DFT results

formula & symmetry & case & theory & remark & result \\
\hline
amorphous In-Ga-Zn oxide (In:Ga:Zn = 1:3:2) & - & Ga atom (bonded to 4 O at 1.80 to 1.93 Å), defect-free, quenched sample 6 & HSE06 on r²SCAN geometries & such values missed their lab check; a learned potential made the glass & nuclear quadrupole coupling constant C_Q of ⁷¹Ga -21.0 MHz \\
P42/nmc tetragonal Hf0.5Zr0.5O2 containing 3.12% lanthanum and 3.12% phosphorus on the metal sites & - & unstressed, disorder represented by a single Hf15Zr15LaPO64 quasirandom cell & r2SCAN meta-GGA & the same calculation in r2SCAN+rVV10 missed its lab check; the tetragonal cell has distorted in this method & ΔE vs. Pca2_1 -22.2 meV per formula unit \\
Cl-terminated Si(001)-(2×1) & - & band of the symmetric Si-Cl stretch of Cl bonded to Si (mixed with the Ge-Si stretch of Si bonded to three Cl and Ge; one mode per cell) at the reacting site after the step SiCl2(g) + Cl* → SiCl3* (at a surface Ge atom next to Si), lateral cell size 2.4 nm² & r²SCAN+rVV10 & the product may have lower forms & band position (harmonic approximation) 509 cm^-1 \\
transition state of the gas-phase ligand exchange Ru(Me-amd)2(CO)2 + BCl3 → Ru(Me-amd)Cl(CO)2 + BCl2N(C(CH3)(NCH3))(CH3) & - & singlet path, step 1 of 2; Me-amd: N,N'-dimethylacetamidinate & ωB97X-D3(BJ) & - & separation of the boron and nitrogen atoms between which the reaction forms a bond 1.54 Å; MBO(B–N) for the bond formed during the reaction 0.89 \\
an Al dangling bond (backed by three N) with Si in place of the Al near the interface of Si3N4 on the polar faces of Al0.25Ga0.75N & - & 0.7 Å into the Al0.25Ga0.75N from interface 1, the metal face, (0001), of Al0.25Ga0.75N against Si3N4 & HSE06 hybrid DFT & one site in one model; the defect moves or rebonds away from this site; this method missed its lab check & ε(+2/+1) − E_VBM, Al0.25Ga0.75N 2.22 eV \\
(101) surface of α-cristobalite SiO2 with 4.9 Q³ silanols/nm² & - & band of the O-H stretch of OH bonded to Hf and Si (one mode per cell) at the reacting site after the step O-Hf(OMe)3* → O-HfH(OMe)2* + H2C=O (earlier: Hf(OMe)4 monomer binds at O-H and loses OMe as MeOH), lateral cell size 1.6 nm² & r²SCAN+rVV10 & such values missed their lab check in r2SCAN+rVV10; the product may have lower forms & band position (harmonic approximation) 3694 cm^-1; Morse-corrected vibrational frequency 3503 cm^-1; harmonic frequency with H replaced by D 2689 cm^-1 \\
O vacancy decorated with 2 F atoms in the interfacial region of Al2O3 on cation-terminated In0.5Ga0.5As(001) & - & interface 1 (cation-terminated upper (001) face of In0.5Ga0.5As under Al2O3), 0.1 Å into In0.5Ga0.5As & r2SCAN meta-GGA & one site in one model; not checked against measurements & energy released on binding 2 free F atoms at constant charge -2 11.53 eV \\
alpha-Al2O3 & R-3c & Cl on O's site next to Zn on Al's site, in its lowest form at each charge & DD-r²SCAN & not checked against measurements & charge-state transition level (0/+) referenced to the VBM 1.80 eV; d(ET − EV)/dp, +1/0 level -10 meV/GPa; d[EC − ε(+1/0)]/dP 60 meV/GPa \\
AlN (aluminum nitride) & - & H_i-Li_Al complex, charge +1, spin 1, about Cs symmetry, nucleus: H with 1 N at 1.02 Å and 1 Li at 1.91 Å, part of the defect, 2.75 Å from the atom with the most spin & r²SCAN on HSE06 geometries & the ground state is unsure & isotropic hyperfine constant a of the ¹H nucleus 1.58 MHz; electron–nuclear dipolar coupling A_dip of ¹H (A∥ = A_iso + 2A_dip) 1.39 MHz; spin-up minus spin-down electron count in the atom's Voronoi cell 0.007 electrons \\
bare Rh(111) surface & - & band of the rock of CH3 bonded to C (mixed with the twist of CH2 bonded to C and Zn; the 3rd highest in wavenumber of 4 such; 3 modes per cell) at the reacting site after the step ZnEt2 → ZnEt* + Et*, lateral cell size 1.0 nm² & r²SCAN+rVV10 & such values missed their lab check in r2SCAN+rVV10; the product may have lower forms & intensity-weighted ⟨ν̃_harm⟩ 916 cm^-1; harmonic frequency with H replaced by D 671 cm^-1 \\
reaction Pt(CH3)2(CO)2* → Pt(CH3)(CO)2* + CH3* on Si-terminated PtSi(011) (axes b < a < c) precovered with 2.5 H per nm² & - & simulation cell of 1.58 nm² in the surface plane & rev-vdW-DF2 & - & breaking Pt-C bond distance at the TS 2.38 Å; imaginary frequency of the transition state (magnitude, rigid slab) 24 cm^-1; Q_ads^TS (Bader, net) -1.03 e; zero-point energy correction to the forward activation energy -0.03 eV \\
Pca2₁ HfO2 with 6.25% Gd on cation sites, compensated by vacancies on 1.56% of O sites & - & (111) thin film, in-plane biaxial strain -2%, one Hf30Gd2O63 quasirandom supercell, homogeneous ferroelectric switching along the Pbcm path in which O²⁻ penetrates the cation planes & DFT (PBEsol) & the same calculation in r2SCAN+rVV10 missed its lab check; real films switch at far lower fields & intrinsic switching field from the maximum slope of the energy path, forward 16.8 MV/cm; intrinsic Ec from the steepest slope of the path (backward) 16.9 MV/cm \\
HfB2 (hafnium diboride) & P6/mmm & Bi diffusion via vacancies, Hf-site species + V_Hf pair, chemical-potential range cut off by elemental precipitation or spontaneous vacancies, stability against other compounds not imposed & r2SCAN meta-GGA & this method missed its lab check; may not be converged with the cell's size; an upper bound; diffusion in real samples may be far faster & activation energy for diffusion including vacancy formation in the hafnium-rich limit 9.94 eV; activation energy for diffusion including vacancy formation in the boron-rich limit 6.73 eV \\
V_Ge near the SiO2/Si0.75Ge0.25(110) interface with Si0.75Ge0.25 coherently strained to Si & - & 4.6 Å into the Si0.75Ge0.25 from interface 2, site bonded to 4 Si & HSE06 hybrid DFT & one site in one model; the defect moves or rebonds away from this site; this method missed its lab check & total mass-weighted displacement, +1/-2 9.2 amu^½ Å \\
SiH2I2 on the PF3-modified CoSi2(111) slab (silicon termination, initial PF3 surface density 1.8 per nm²) & - & simulation cell of 1.12 nm² in the surface plane & optB88-vdW//rev-vdW-DF2 & the same calculation in rev-vdW-DF2 missed its lab check on clean surfaces & adsorption energy E_ads (negative = bound) -0.80 eV; change in adsorption energy relative to the clean surface (positive = weaker binding) -0.17 eV \\
baddeleyite (zirconium dioxide) & - & point defect Ir_Zr, total magnetization (μB): 4 for q = +3, 3 for q = +2 & DD-r²SCAN & the spin is unsure; such values missed their lab check & vertical emission energy for radiative electron capture at charge state +3 4.06 eV \\
first transition state in the aqueous cleavage of the Hf-O bond of HfF3-OSi(OH)3 (a cluster model of a silicate of Hf) by H2O2 (keeping its O-O bond) & - & 3 further explicit waters, etchant at 1 mol/L, a path on which the metal first binds the new group; at this point: Hf-O forms & B3LYP-D4/C-PCM & - & angle between the incoming and leaving groups at the reaction center 72 ° \\
unpassivated InAs(110) surface & - & etch step (*As)(*Br)InBr2 → the surface without it + InBr3(g) (InBr3 leaving; once the site has reacted with 3 Br2), lateral cell area of 1.57 nm² & HSE06-D3(BJ)//r²SCAN+rVV10 & not checked against measurements & ΔE_rxn including desorption of the products 1.67 eV \\
polar orthorhombic (Pca21) Hf0.5Zr0.5O2 with La on 12.5% of the cation sites and Mo on 6.25% of the cation sites & - & stress-free, one quasi-random Hf13Zr13La4Mo2O64 cell & r²SCAN+rVV10 & - & mean static dielectric constant at fixed strain 28.2; static relative permittivity εr along the long axis a at constant strain 21.8; low-frequency dielectric constant along [010], clamped cell 31.5; polar-axis (c) static dielectric constant, strain-clamped 31.2 \\
decomposition of surface-bound SiHF to surface-bound SiH and F on Si-terminated ZrSi2(021) (c < a < b) & - & - & harmonic transition-state theory on r²SCAN+rVV10//rev-vdW-DF2 & the same calculation in rev-vdW-DF2 missed its lab check on barriers; the barrier may be too low, as DFT didn't follow the whole path & log10(k1/s⁻¹), forward step, T = 200 °C 5.6; log10(k1/s⁻¹), forward step, T = 300 °C 6.8; log10(k1/s⁻¹), forward step, T = 400 °C 7.6; log10 of the reverse rate coefficient in s⁻¹ per surface site at 300 °C, for unit coverages of the reacting species 2.9 \\
elementary step SiH3CH3* → CH3* + SiH3* over the Si termination of NbSi2(10-12) in the presence of preadsorbed niobium (16.9 atoms/nm²) & - & simulation cell of 1.53 nm² in the surface plane & RPBE//rev-vdW-DF2 & the surface itself rearranges; the layer rearranges into a lower form than its reference; an adsorbed state may be short-lived; the layer is metastable; only an estimate, as no saddle converged & ETS − E(separately adsorbed products) 0.83 eV \\
IrO2 (iridium oxide) & P4_2/mnm & I_i diffusion, along [001], the fastest diffusion direction & r²SCAN + harmonic transition-state theory & not checked against measurements; the small cell strains the interstitial, raising its energy; in at least one functional the barrier is too small to resolve; most of the impurity would be trapped at vacancies, so a measured diffusivity would be lower; reaching this path from the most stable site may cost more & log₁₀ D (D in m²/s) at 100 °C -10.8; log₁₀ D (D in m²/s) at 400 °C -9.1; log₁₀ D (D in m²/s) at 800 °C -8.3; activation energy for diffusion from the Arrhenius slope at 400 °C 0.28 eV; log10 of the diffusion pre-exponential factor D0 (m²/s) at 400 °C -7.0 \\
a-HfO2 functionalized with OH at 6.7 groups/nm² & - & Si atom (in C2H6ClSi; bonded to 2 C and Cl, and to O of the surface) of reacted SiMe2Cl2 (split into C2H6ClSi (on O) and Cl (on Hf)), coverage 0.84 × 10¹⁴ cm⁻² & r²SCAN ΔSCF on r²SCAN+rVV10 geometries & not checked against measurements; one small patch, and a learned potential made the glass; other products may be lower & core-level Si 2p3/2 binding-energy shift (relative to Si bonded to 2 C and 2 Cl in gaseous SiMe2Cl2) -1.89 eV; initial-state part of the Si 2p3/2 shift (relative to Si bonded to 2 C and 2 Cl in gaseous SiMe2Cl2) -1.09 eV; final-state (screening) part of the Si 2p3/2 shift (relative to Si bonded to 2 C and 2 Cl in gaseous SiMe2Cl2) -0.80 eV \\
short-circuited TiC(001)/PbZr0.5Ti0.5O3(001)/TiC(001) heterostructure with PbZr0.5Ti0.5O3 in the tetragonal P4mm phase & - & 16 cation planes thick, ending in (Zr,Ti)O2 below and PbO above, ordered alloy, rock-salt TiC strained to fit the film, abrupt single-domain model, polarized toward the top interface & r²SCAN+rVV10 & the same calculation in HSE06 missed its lab check; the electrode is strained by up to 7.7%; carriers spilled into the film in r2SCAN+rVV10, so barriers and fields reflect a pinned band edge, not the interface & n-type Schottky barrier with polarisation pointing away from the interface 0.97 eV; n-type Schottky barrier with polarisation pointing towards the interface -0.20 eV; hole barrier Φh at the interface with negative bound polarization charge 1.85 eV; Φp (P pointing toward the interface) 3.02 eV \\
(CH3)3CNH2(ad) → CH3C(CH2)(CH3)NH2(ad) + H(ad) on Cp/Mo(110) (Cp precoverage 2.3 × 10¹⁴ cm⁻²) & - & simulation cell of 1.75 nm² in the surface plane & harmonic transition-state theory on rev-vdW-DF2 & this method missed its lab check on clean surfaces' barriers; any barrier to entering the layer is left out; may be too fast, as any rise to the separated fragments isn't counted & log10 of the reactive sticking probability at 300 °C, assuming no blocking by the layer -1.6 \\
Al7BN8 & Cm & point defect Ti_i, alloy with an ordered atomic arrangement & r²SCAN with HSE06 band edges & a lower state may be missing; the guest may have taken a host atom's site; less sure for a partly filled d or f shell; an unsure finite-size correction; the host's gap may be too narrow & charge-state transition level (2+/4+) referenced to the VBM 1.39 eV; charge-state transition level (2+/4+) under the CBM 3.70 eV \\
non-crystalline In-Zn oxide of metal composition In:Zn = 1:5 & - & Zn atom (neighbours O at 1.94, 1.97, 1.97 and 1.99 Å; nearest metal Zn at 2.76 Å; 2.33 Å from the defect) at interstitial H (charge +1; as a hydroxyl; nearest metals Zn at 2.3 Å, Zn at 2.3 Å, Zn at 2.6 Å, Zn at 2.6 Å and Zn at 2.7 Å) & HSE06 on r²SCAN geometries & such values missed their lab check; a learned potential made the glass & nuclear quadrupole coupling constant C_Q of ⁶⁷Zn 13.5 MHz; quadrupolar asymmetry parameter ηQ 0.66 \\
rhombohedral LAO & R-3c & point defect Pt_La & r2SCAN meta-GGA & the spin is unsure & number of unpaired electrons per defect of charge +3 0.0; number of unpaired electrons per defect of charge +1 0.0; number of unpaired electrons per defect of charge 0 1; number of unpaired electrons per defect of charge -1 0.0; number of unpaired electrons per defect of charge -2 1; number of unpaired electrons per defect of charge -3 0.0 \\
anatase TiO2 with 4 Ti replaced by P and 1 Ti vacancy per 12 f.u. & - & most stable of the configurations tested, unstressed P1 structure, axes as in ideal anatase with a ≤ b, single-domain constant-strain values at 0 K & DFT-LDA & the same calculation in r2SCAN+rVV10 missed its lab check; the anatase cell is partly reconstructed & secant permittivity along b between ±1 MV/cm 24.6; field-induced polarization at 1 MV/cm along the b axis, for the stiffer field polarity 2.02 μC/cm²; stored energy density ∫E dP from 0 to 1 MV/cm along b, on the stiffer side of the P–E curve 1.00 J/cm³; field-induced polarization at 1 MV/cm along b in the softer sense 2.16 μC/cm²; stored energy density U under an electric field of 1 MV/cm in the more polarizable sense along b 1.09 J/cm³ \\
β-Si3N4(0001) covered with NH2 (6.0 nm⁻²) and NH (6.0 nm⁻²) & - & band of the symmetric N-H stretch of weakly hydrogen-bonded NH2 bonded to Hf and Si (one mode per cell) at the reacting site before the step N-H* + N-HfCl3* → (N)2HfCl2* + HCl (earlier: HfCl4 binds at N-H and loses Cl as HCl), lateral cell size 1.5 nm² & rev-vdW-DF2 & not checked against measurements & surface-normal component of the infrared intensity per cell 0.2 km/mol \\
wurtzite GaN & P63mc & In on Ga's site next to a vacancy of Ga, charge -1, spin 1, about Cs symmetry, nucleus: Ga with 4 N at 1.85 to 1.98 Å, 3.3 Å from the atom with the most spin, mean of 2 alike & DD-PBE0 on HSE06 geometries & the isotropic part lacks core polarization & ⁶⁹Ga isotropic hyperfine coupling -8.28 MHz; anisotropic part (A∥ − a_iso)/2 of the ⁶⁹Ga hyperfine interaction 0.42 MHz \\
3C-silicon carbide & - & point defect Mg_C, charge q = 0, off-site relaxation of Mg, quasi-interstitial beside the vacant site & PBEsol (partly with r²SCAN force constants) + T-matrix and Boltzmann transport & the same calculation in r2SCAN missed its lab check; may not be converged in the phonon mesh; from a small supercell, whose images affect the defect strongly & defect concentration giving ΔκL/κL,0 = −10% at 300 K 1.4e+18 cm^-3; defect concentration giving ΔκL/κL,0 = −50% at 300 K 2.7e+19 cm^-3 \\